{"formula": "interstitial titanium close to the interface of SiO2 with the (001) face of silicon (model 2)", "case": "1.0 Å into the Si from interface 1, bonded to 3 O + 1 Si at charge +2, bonded to 3 O + 1 Si at charge -1", "xc": "HSE06 hybrid DFT", "remark": "one site in one model; this method missed its lab check", "isotropic hyperfine coupling constant A_iso of the 47Ti nucleus with the most spin density, charge state +1 [MHz]": 11.9}